First-principles data

orthorhombic CoPdZrSi2 (F222) was studied in TPSS (remark: doubtful: it includes the strain energy of another functional's geometry), where its energy relative to the composition-weighted average of Co2ZrSi2 and Pd2ZrSi2 in their I4/mmm forms equals 64.01 meV per atom.